First-principles data

Task: estimate the DFT (PBEsol) result for Lu₂SiSe (No. 123).
Answer: E_f -1.24 eV/atom

Task: estimate the optB88-vdW result for Y₂Ir₃Ga (No. 166) (remark: doubtful: it includes the strain energy of another functional's geometry).
Answer: E_f -0.88 eV/atom